Computed values

DFT-r2SCAN predicts that the (100) surface of Ti3InN (space group Pm-3m) (ending in Ti2N over TiIn) has a WF of 3.6 eV. DFT-HSE06 predicts that PdSe2Cl2 (space group C2/m) has a theoretical monolayer band gap of 0.58 eV. DFT-HSE06 gives an ilmenite-type TiMgO₃(0001) slab (top layer Mg, then 3 O, from the bulk band edges) an ionisation energy of 6.8 eV. DFT-HSE06 gives the (100) surface of Ba2ZnMoO6 (space group Fm-3m) (ending in ZnMoO4 over O, from the bulk band edges) an electron affinity of 4.1 eV.